{"compound": "In4As2NP", "space_group": "Cm, no. 8", "system": "uniaxial strain ∥ [001]: +3%", "method": "r²SCAN", "total energy per atom referenced to zero strain [meV atom⁻¹]": 5.367, "stress along the uniaxial loading direction (positive for tension) [GPa]": 2.425}
{"compound": "orthorhombic cesium lead tribromide", "system": "uniaxial strain ∥ [100]: +2.4%", "method": "PBEsol", "total energy per atom referenced to zero strain [meV atom⁻¹]": 0.683, "stress along the uniaxial loading direction (positive for tension) [GPa]": 0.233}